{"formula": "Ti₂MnPt₂CuAl₂", "sg": "P4̄m2", "case": "silicon at the aluminum position, on 1 of 8 sublattice sites", "xc": "r2SCAN+SOC", "density of states within about 0.4 eV of the Fermi level [states/eV per atom]": 0.436}
{"formula": "TaMo3Se6Te2", "sg": "P-6m2", "case": "In substituting for Mo (site 2 of 2), 11.1% In", "xc": "HSE06", "density of states within about 0.4 eV of the Fermi level [states/eV per atom]": 0.316}
{"formula": "Pt3In8Ga", "sg": "Pm-3m", "case": "Ni substituting for Pt, 1 in 6", "xc": "r2SCAN", "density of states within about 0.4 eV of the Fermi level [states/eV per atom]": 0.327}
{"formula": "Hf3ZrS7Te", "sg": "Pm", "case": "neutral S interstitial, 24-atom cell", "xc": "r2SCAN+D3(BJ)", "remark": "doubtful: the average over energy may be far from the value at the Fermi level itself, and can even change the other way", "density of states within about 0.4 eV of the Fermi level [states/eV per atom]": 0.114}